| Crystal | System | Functional | Remark | Result |
|---|---|---|---|---|
| Al(CH3) adsorbate on the Al/Ni-terminated NiAl(110) facet | - | rev-vdW-DF2 | - | net Bader charge on the adsorbate 0.85 e; work function change on adsorption (one adsorbate per 0.94 nm²) -0.36 eV; highest harmonic wavenumber of the adsorbate 3020 cm-1 |
| SiHCl adsorbed on Ni/Si-terminated NiSi(111) | - | rev-vdW-DF2 | - | net Bader charge on the adsorbate -0.04 e; work function change on adsorption (one adsorbate per 1.16 nm²) 0.20 eV; highest harmonic wavenumber of the adsorbate 2094 cm-1 |
| tmm adsorbed on Al-terminated θ-CuAl2(001) | tmm: trimethylenemethane | rev-vdW-DF2 | - | net Bader charge on the adsorbate -1.51 e; work function change on adsorption (one adsorbate per 1.46 nm²) -0.24 eV; highest harmonic wavenumber of the adsorbate 3052 cm-1 |
| Ti(CH3)2Cp adsorbed on Si-terminated C54-TiSi2(111) | - | rev-vdW-DF2 | some starts fell apart, so it may be short-lived | net Bader charge on the adsorbate -0.05 e; work function change on adsorption (one adsorbate per 1.36 nm²) -0.61 eV; highest harmonic wavenumber of the adsorbate 3162 cm-1 |
| CH3C(CH3)N adsorbed on Mo(110) | - | rev-vdW-DF2 | - | net Bader charge on the adsorbate -0.98 e; work function change on adsorption (one adsorbate per 1.12 nm²) -0.47 eV; highest harmonic wavenumber of the adsorbate 3017 cm-1 |
| Ru(10-11) with adsorbed CCHCHCC | - | rev-vdW-DF2 | - | net Bader charge on the adsorbate -1.08 e; work function change on adsorption (one adsorbate per 0.93 nm²) -0.50 eV; highest harmonic wavenumber of the adsorbate 3086 cm-1 |
| H2O2(ads) on surface-fluorinated α-phase Al2O3(0001) with 15.3 bridging F per 100 Å² | adsorbed as the whole molecule, 0.73 per square nanometre | r2SCAN+rVV10 | - | net Bader charge on the adsorbate 0.01 e; vacuum level shift on adsorption 0.10 eV |
| EtOH adsorbed on hydroxylated monoclinic HfO2(-111), with 2.3 terminal OH and 2.3 bridging OH per nm² | adsorbed as the whole molecule, 0.76 per square nanometre | r2SCAN+rVV10 | - | net Bader charge on the adsorbate 0.01 e; vacuum level shift on adsorption -0.39 eV |